Calculated properties

formula  space group  theory  remark  result
ScIr₂Ga  I4/mmm, No. 139  DFT (PBE)  -  calculated band gap 0.0 eV
K₃NaW₂Tc₂O₁₂  I4̄2d, No. 122  r²SCAN+rVV10  -  net moment 0.0 μB/atom
Y₂BrCl₅  Amm2, No. 38  r²SCAN+rVV10  -  net moment 0.0 μB/atom
LiCuCr₂S₄  Imma, No. 74  r2SCAN meta-GGA  the magnetic order is undecided  net moment 0.8 μB/atom